{"compound": "Li₂Fe₂(SO₄)₂F₃", "space_group": "R3, rhombohedral", "method": "r2SCAN+U", "remark": "the magnetic order is undecided", "magnetic moment [Bohr magnetons per atom]": 0.06}
{"compound": "SrCaAg₂P₂", "space_group": "Pnnm, orthorhombic", "method": "HSE06 hybrid DFT", "magnetic moment [Bohr magnetons per atom]": 0.00}
{"compound": "ReO3-type tungsten(VI) oxide", "method": "r2SCAN meta-GGA", "magnetic moment [Bohr magnetons per atom]": 0.00}
{"compound": "BiAuTe₂", "space_group": "R3̄m, rhombohedral", "method": "r2SCAN+rVV10", "magnetic moment [Bohr magnetons per atom]": 0.00}
{"compound": "Fe₁₂Sn₃Sb", "space_group": "P6̄m2, hexagonal", "method": "r2SCAN meta-GGA", "magnetic moment [Bohr magnetons per atom]": 2.01}
{"compound": "strontium phosphide", "space_group": "P3̄m1, trigonal", "method": "DFT (PBE)", "magnetic moment [Bohr magnetons per atom]": 0.00}
{"compound": "NaAgSnSe₂", "space_group": "P2₁/m, monoclinic", "method": "HSEsol", "magnetic moment [Bohr magnetons per atom]": 0.00}
{"compound": "Na₅InO₄", "space_group": "Pmmn, orthorhombic", "method": "DFT (PBE)", "magnetic moment [Bohr magnetons per atom]": 0.00}
{"compound": "α-quartz silicon dioxide", "space_group": "P3₂21, trigonal", "method": "DFT-LDA", "magnetic moment [Bohr magnetons per atom]": 0.00}
{"compound": "Mo₃Te₃Se", "space_group": "R3̄, rhombohedral", "method": "r2SCAN+rVV10", "magnetic moment [Bohr magnetons per atom]": 0.00}
{"compound": "Fe2VO5", "space_group": "C2/c", "method": "PBE+U", "magnetic moment [Bohr magnetons per atom]": 0.00}
{"compound": "Rh₂TaGa", "space_group": "Fm3̄m, cubic", "method": "r2SCAN meta-GGA", "magnetic moment [Bohr magnetons per atom]": 0.14}
{"compound": "BiMnO(BO3)", "space_group": "Pnma", "method": "r2SCAN+U", "magnetic moment [Bohr magnetons per atom]": 0.00}
{"compound": "Fe6CuInH2", "space_group": "Fm-3m", "method": "r2SCAN meta-GGA", "magnetic moment [Bohr magnetons per atom]": 1.52}
{"compound": "beryllium metaphosphate", "space_group": "P6₂22, hexagonal", "method": "r2SCAN+rVV10", "magnetic moment [Bohr magnetons per atom]": 0.00}
{"compound": "NaSc(CN₂)₂", "space_group": "Pbcn, orthorhombic", "method": "r2SCAN meta-GGA", "magnetic moment [Bohr magnetons per atom]": 0.00}
{"compound": "HBr2", "space_group": "P-1", "method": "r2SCAN+rVV10", "magnetic moment [Bohr magnetons per atom]": 0.00}
{"compound": "CeRh₂Hg", "space_group": "Fm3̄m, cubic", "method": "DFT (PBE)", "magnetic moment [Bohr magnetons per atom]": 0.00}
{"compound": "lutetium tellurate", "space_group": "P3̄1c, trigonal", "method": "r2SCAN meta-GGA", "magnetic moment [Bohr magnetons per atom]": 0.00}
{"compound": "Ba₃MnPdO₅", "space_group": "C2/c, monoclinic", "method": "HSE06 hybrid DFT", "magnetic moment [Bohr magnetons per atom]": 0.00}
{"compound": "Ag₃HgAsO₄", "space_group": "P1, triclinic", "method": "HSE06+D3", "magnetic moment [Bohr magnetons per atom]": 0.00}
{"compound": "praseodymium oxyselenide", "space_group": "P3̄m1, trigonal", "method": "r2SCAN meta-GGA", "remark": "4f moments left out", "magnetic moment [Bohr magnetons per atom]": 0.00}
{"compound": "MnFeAlSn", "space_group": "I4̄m2, tetragonal", "method": "r2SCAN meta-GGA", "magnetic moment [Bohr magnetons per atom]": 0.00}
{"compound": "Ti2Fe5", "space_group": "P6/mmm", "method": "r2SCAN meta-GGA", "magnetic moment [Bohr magnetons per atom]": 1.26}
{"compound": "MnPS₄", "space_group": "I4̄, tetragonal", "method": "r2SCAN meta-GGA", "magnetic moment [Bohr magnetons per atom]": 0.67}
{"compound": "BaFe₂SeS₃", "space_group": "Cm, monoclinic", "method": "r2SCAN meta-GGA", "magnetic moment [Bohr magnetons per atom]": 0.00}
{"compound": "Sr2FeTiO6", "space_group": "P4/mmm", "method": "r2SCAN+U", "magnetic moment [Bohr magnetons per atom]": 0.00}
{"compound": "Pd₂ScO₄", "space_group": "I4₁/a, tetragonal", "method": "r2SCAN meta-GGA", "magnetic moment [Bohr magnetons per atom]": 0.00}
{"compound": "BaOsO₃", "space_group": "R3̄m, rhombohedral", "method": "DFT (PBE)", "magnetic moment [Bohr magnetons per atom]": 0.00}
{"compound": "TiRuGe", "space_group": "Ima2, orthorhombic", "method": "r2SCAN meta-GGA", "magnetic moment [Bohr magnetons per atom]": 0.00}
{"compound": "TiNbFe₄", "space_group": "F4̄3m, cubic", "method": "r2SCAN meta-GGA", "magnetic moment [Bohr magnetons per atom]": 1.21}
{"compound": "La6Pt3Cd2As7", "space_group": "R3m", "method": "r2SCAN meta-GGA", "magnetic moment [Bohr magnetons per atom]": 0.00}